DFT results

Task: estimate the DFT-PBE result for a neutral vacancy on the Ni sublattice (VNi) in Li₂NiIn (F4̄3m) (32-atom cell, from the pure elements) (remark: doubtful: it includes the strain energy of another functional's geometry).
Answer: formation energy 0.44 eV

Q: What does DFT (LDA) give for a neutral As antisite on the In site (AsIn) in In₄Sb₃As (P4̄3m) (32-atom cell, from the pure elements) (remark: doubtful: it includes the strain energy of another functional's geometry)?
A: The formation energy is 1.35 eV.

Task: estimate the SCAN result for a neutral vacancy on the Ge sublattice (VGe) (next to 4 Ge) in Ge₃Si (Imm2) (32-atom cell, Ge-rich) (remark: doubtful: it includes the strain energy of another functional's geometry).
Answer: formation energy 2.54 eV

Task: estimate the DFT-PBE result for a neutral Sc vacancy (site 4 of 4) in Sc5Ta5Ge6 (Pm) (32-atom cell, from the pure elements).
Answer: formation energy 2.62 eV

Task: estimate the DFT-PBE result for a neutral Si antisite on the Co site (SiCo) in CoNiSi₄ (C2/m) (36-atom cell, from the pure elements).
Answer: formation energy 3.38 eV

Q: What does DFT-PBEsol give for a neutral Pd vacancy in PtPdGe2 (Pmn21) (32-atom cell, from the pure elements)?
A: The formation energy is 1.43 eV.

Q: What does SevenNet-0 (machine-learned potential) give for a neutral vacancy on the Nb sublattice (VNb) in δ′-NbN (36-atom cell, Nb-rich)?
A: The formation energy is 0.39 eV.

Q: What does DFT-PBEsol give for a neutral vacancy on the Si sublattice (VSi) (site 2 of 2) in GeSi₃O₈ (C2) (24-atom cell, from the pure elements)?
A: The formation energy is 15.40 eV.

Task: estimate the PW91 result for a neutral O interstitial in Mg4GeSiO8 (P3m1) (28-atom cell, from the pure elements) (remark: doubtful: it includes the strain energy of another functional's geometry).
Answer: formation energy 1.72 eV

Q: What does DFT (r2SCAN) give for a neutral vacancy on the Zn sublattice (VZn) in Hg₃ZnSe₂Te₂ (P1) (32-atom cell, from the pure elements)?
A: The formation energy is 2.20 eV.

Task: estimate the MACE-MPA-0 (machine-learned potential) result for a neutral vacancy on the Ta sublattice (VTa) in TaNbN (P31m) (27-atom cell, from the pure elements).
Answer: formation energy 2.46 eV

Task: estimate the DFT (r2SCAN) result for a neutral vacancy on the Cu sublattice (VCu) (14-fold site) in MgCu (P4mm) (24-atom cell, Cu-rich) (remark: doubtful: it includes the strain energy of another functional's geometry).
Answer: formation energy 0.86 eV